formula; space group; case; theory; energy to give off solid Ag [eV per Ag atom]; mass fraction released as Ag in the first step [%]
double perovskite Cs2AgInF6; Fm-3m; species: Ag; HSEsol; 0.91; 9.0